{"compound": "amorphous SiO2 with 4.1 OH per nm²", "system": "reaction O-H* + Ru(EtCp)2 → O-Ru(EtCp)* + EtCpH (Ru(EtCp)2 = bis(ethylcyclopentadienyl)ruthenium) at a full inhibitor layer of trimethoxy(phenyl)silane (bound by SiPh(OMe)3 + H* → SiC8H11O2* + CH4O; 2.1 per nm²), less one molecule per cell,, 1.45 nm² cell, gas at 10 Pa", "method": "transition-state theory on rev-vdW-DF2//r²SCAN+rVV10", "remark": "not checked against measurements; one patch of a glass that a learned potential made; the product can fall back, so it assumes a further step that takes 1 s; the reference layer relaxed to a lower form; the slab has a lower form; with estimated vibrations", "log10 of net reaction events per site per second at 250 °C, disregarding competing reactions": -15.6, "log10 of net reaction events per site per second at 350 °C, disregarding competing reactions": -12.4}
{"compound": "hydrogen-passivated Si0.5Ge0.5(100)-(2×1) surface with a single H on every dimer atom", "system": "reaction Ge-H* + MoO2Cl2 → Ge-(MoO2Cl2·H)*, 1.22 nm² supercell", "method": "r²SCAN+rVV10", "remark": "one random arrangement of the alloy", "newly formed H-Mo bond length in the product [angstrom]": 1.70, "newly formed O-Ge bond length in the product [angstrom]": 1.82}